ωB97X-D3(BJ) gives gaseous Ni(NH2NH)(tmeda)Cl (tmeda: tetramethylethylenediamine) (remark: a ground state's spin is unsure) a dipole moment μ of 5.53 D.